Calculations on NH3 adsorbed on Ru(0001) precovered with 1.3 dmbd per nm² (1.59 nm² cell, dmbd: 2,3-dimethylbutadiene) with rev-vdW-DF2 yield a d(N_ads–Ru_surf), shortest of 2.20 Å and an intramolecular N–H bond length of the adsorbed species of 1.02 Å.

With vdW-DF2, we obtain for MeNH2 adsorbed on bare RuAl(110) (undissociated, 1.00 molecules/nm²) a length of the shortest adsorbate-to-surface N-Ru bond of 2.34 Å.